Computed values

[DFT-r2SCAN] tetragonal SnAl4Au3Y2 (space group P-4m2): density of states within about 0.4 eV of the Fermi level = 0.289 states/eV per atom
[BEEF-vdW] tetragonal GaPd2Mg (space group P4/mmm), neutral H at an interstitial site, 32-atom supercell: density of states within about 0.4 eV of the Fermi level = 0.337 states/eV per atom
[HISS] D022 Al3V (space group I4/mmm) (remark: doubtful: the average over energy may be far from the value at the Fermi level itself, and can even change the other way): density of states within about 0.4 eV of the Fermi level = 0.193 states/eV per atom
[DFT-PBEsol] tetragonal Al4CuNiPtCo (space group I4mm): density of states within about 0.4 eV of the Fermi level = 0.379 states/eV per atom, spin polarisation near the Fermi level = -7.20 %, largest spin moment on one atom = 0.772 μB, energy of mixing from Co2NiCuAl4 and Pt2NiCuAl4 in the P4mm structure = 3.870 meV/atom
[optB88-vdW] tetragonal YLa2Sb2 (space group P4/mbm), neutral C at an interstitial site, 30-atom supercell: density of states within about 0.4 eV of the Fermi level = 0.805 states/eV per atom
[DFT (LDA)] tetragonal Ir5VSc2B2 (space group P4/mbm), Ru atom occupying an Ir lattice site (4-fold site), 1/20 substitution: density of states within about 0.4 eV of the Fermi level = 0.628 states/eV per atom, spin polarisation near the Fermi level = 6.06 %, largest spin moment on one atom = 0.224 μB
[HSEsol+SOC] triclinic Mo3TiSe7Te (space group P1): density of states within about 0.4 eV of the Fermi level = 0.239 states/eV per atom
[DFT-HSE06] CaMgCu (space group Pbcm), neutral Mg-on-Ca antisite, 24-atom cell: density of states within about 0.4 eV of the Fermi level = 0.402 states/eV per atom
[LAK] C11b AlCr2: density of states within about 0.4 eV of the Fermi level = 0.683 states/eV per atom
[DFT-HSE06] tetragonal TaSiTe (space group P4/nmm), I atom occupying a Te lattice site, 1/8 substitution: density of states within about 0.4 eV of the Fermi level = 0.379 states/eV per atom
[DFT-PBEsol] Pd5CuSe8 (space group I-4m2), neutral Pd vacancy (4-fold site), 28-atom cell: density of states within about 0.4 eV of the Fermi level = 0.484 states/eV per atom
[WC] YAl6 (space group P4/nbm), Zr substituting for Y, 1 in 4: density of states within about 0.4 eV of the Fermi level = 0.331 states/eV per atom
[DFT-r2SCAN] MgTi2O4 (space group I41/amd), Cu substituting for Mg, 1 in 4 (remark: doubtful: the cells may differ in a second way, such as a distortion that only some of them made, so their differences needn't come from the stated change): density of states within about 0.4 eV of the Fermi level = 0.419 states/eV per atom
[mBEEF] hexagonal Cu2Co5Ru (space group P-6m2): density of states within about 0.4 eV of the Fermi level = 0.828 states/eV per atom, spin polarisation near the Fermi level = -45.09 %, largest spin moment on one atom = 1.826 μB
[DFT-PBEsol] luzonite Cu3AsS4, Bi atom occupying an As lattice site, 1/4 substitution: density of states within about 0.4 eV of the Fermi level = 0.391 states/eV per atom
[DFT-HSE06] monoclinic CdAs4 (space group P21/c), Se atom occupying an As lattice site (4-fold site), 1/24 substitution: density of states within about 0.4 eV of the Fermi level = 0.145 states/eV per atom